With r2SCAN, we obtain for CmB3O6 [C2/c] a closest B–O contact distance of 1.33 Å and a d_NN(Cm–O) of 2.36 Å. With r2SCAN, we obtain for zirconium zinc carbide (Zr8ZnC4) [I4/m] a closest Zr–C contact distance of 2.29 Å and a closest Zr–Zn contact distance of 3.19 Å.